First-principles data

O₉Pb₃Ti₂Zr (Pm), (010) biaxial strain, ε = +0.8% by PBE+U (remark: doubtful) → hole eff. mass (directional harmonic avg.) 0.622 m0
AlGaIn₂O₆ (R3) by LDA (remark: doubtful) → hole eff. mass (directional harmonic avg.) 1.868 m0